formula; system; theory; remark; result
4-atom Sn cluster on the W(110) surface; lowest total energy among the structures sampled, no cluster-surface reaction; PBEsol; the same calculation in r2SCAN+rVV10 missed its lab check; "binding energy per atom against isolated adatoms (positive if bound) 0.17 eV; energy to detach one atom as an isolated adatom 0.22 eV; energy to split into adsorbed clusters of 2 and 2 atoms 0.15 eV"
supported Rh_4 cluster on bare TiC(100); lowest total energy among the structures sampled, no cluster-surface reaction; RPBE; "the same calculation in r2SCAN+rVV10 missed its lab check; rests on an intact structure that is metastable against reacting with the surface"; "binding energy per atom against isolated adatoms (positive if bound) 0.53 eV; energy to detach one atom as an isolated adatom 0.74 eV; energy per atom relative to the bulk metal 0.82 eV; binding energy per atom against free atoms (positive if bound) 4.17 eV; energy to split into adsorbed clusters of 2 and 2 atoms 0.66 eV"
2-atom Ru nanocluster on the hydroxylated α-Al₂O₃(0001) surface carrying 15.3 bridging OH per nm²; lowest total energy among the structures sampled, no cluster-surface reaction; r2SCAN+rVV10; "this method missed its lab check; rests on an intact structure that is metastable against reacting with the surface"; "binding energy per atom against isolated adatoms (positive if bound) 1.30 eV; energy to detach one atom as an isolated adatom 2.60 eV"
supported Co_6 cluster on bare TiN(100); lowest total energy among the structures sampled, no cluster-surface reaction; r2SCAN+rVV10; this method missed its lab check; "binding energy per atom against isolated adatoms (positive if bound) 1.23 eV; energy to detach one atom as an isolated adatom 1.51 eV; binding energy per atom against free atoms (positive if bound) 3.56 eV; energy to split into adsorbed clusters of 4 and 2 atoms 2.43 eV; energy to split into adsorbed clusters of 3 and 3 atoms 2.77 eV"
2-atom molybdenum cluster adsorbed on the (2×1)-reconstructed Si(100) surface passivated by one NH₂ and one H per dimer, with all NH₂ aligned on one side of the row; best structure found, including reacted configurations; PBEsol; "the same calculation in r2SCAN+rVV10 missed its lab check; may include a change of the surface itself; an atom lies within the surface; includes the cost of raising sunken adatoms to the surface; it reacts with the surface, and a lower structure may well be missing"; binding energy per atom against isolated adatoms (positive if bound) 0.24 eV
a 6-atom Mg cluster on monolayer WSe2; lowest form found, unreacted with the surface; r2SCAN+rVV10; "this method missed its lab check; rests on an intact structure that is metastable against reacting with the surface"; "binding energy per atom against isolated adatoms (positive if bound) 0.50 eV; energy to detach one atom as an isolated adatom 0.69 eV; energy per atom relative to the bulk metal 1.05 eV; binding energy per atom against free atoms (positive if bound) 0.76 eV; energy to split into adsorbed clusters of 4 and 2 atoms 1.07 eV; energy to split into adsorbed clusters of 3 and 3 atoms 0.85 eV"
2-atom cluster of aluminum on an α-cristobalite SiO₂(101) slab terminated with 4.9 single silanols nm⁻²; lowest total energy among the structures sampled, no cluster-surface reaction; PBEsol; the same calculation in r2SCAN+rVV10 missed its lab check; "binding energy per atom against isolated adatoms (positive if bound) 0.46 eV; energy to detach one atom as an isolated adatom 0.93 eV; energy per atom relative to the bulk metal 2.55 eV; binding energy per atom against free atoms (positive if bound) 1.26 eV"
4-atom Co cluster on the Cu(100) surface; lowest total energy among the structures sampled, no cluster-surface reaction; r2SCAN+rVV10; this method missed its lab check; "binding energy per atom against isolated adatoms (positive if bound) 0.45 eV; energy to detach one atom as an isolated adatom 0.79 eV; binding energy per atom against free atoms (positive if bound) 3.85 eV; energy to split into adsorbed clusters of 2 and 2 atoms 0.92 eV"
Au_2 cluster on monolayer WS₂; lowest total energy among the structures sampled, no cluster-surface reaction; PBEsol; the same calculation in r2SCAN+rVV10 missed its lab check; "binding energy per atom against isolated adatoms (positive if bound) 1.08 eV; energy to detach one atom as an isolated adatom 2.17 eV; energy per atom relative to the bulk metal 1.74 eV; binding energy per atom against free atoms (positive if bound) 1.99 eV"
2-atom Cu cluster on hydroxylated monoclinic HfO2(-111), with 2.3 terminal OH and 2.3 bridging OH per nm²; lowest total energy among the structures sampled, no cluster-surface reaction; PBEsol; the same calculation in r2SCAN+rVV10 missed its lab check; "binding energy per atom against isolated adatoms (positive if bound) 1.17 eV; energy to detach one atom as an isolated adatom 2.35 eV; energy per atom relative to the bulk metal 1.69 eV; binding energy per atom against free atoms (positive if bound) 2.38 eV"
a 4-atom Cu cluster on bare MgO(100); lowest form found, unreacted with the surface; rev-vdW-DF2; the same calculation in r2SCAN+rVV10 missed its lab check; "binding energy per atom against isolated adatoms (positive if bound) 1.06 eV; energy to detach one atom as an isolated adatom 1.73 eV; energy per atom relative to the bulk metal 1.49 eV; binding energy per atom against free atoms (positive if bound) 2.11 eV; energy to split into adsorbed clusters of 2 and 2 atoms 1.05 eV"
a 6-atom Mo cluster on Al(111); lowest form found, unreacted with the surface; PBEsol; "the same calculation in r2SCAN+rVV10 missed its lab check; rests on an intact structure that is metastable against reacting with the surface"; "binding energy per atom against isolated adatoms (positive if bound) 1.75 eV; energy to detach one atom as an isolated adatom 2.49 eV; energy per atom relative to the bulk metal 1.72 eV; binding energy per atom against free atoms (positive if bound) 5.40 eV; energy to split into adsorbed clusters of 4 and 2 atoms 2.39 eV; energy to split into adsorbed clusters of 3 and 3 atoms 2.09 eV"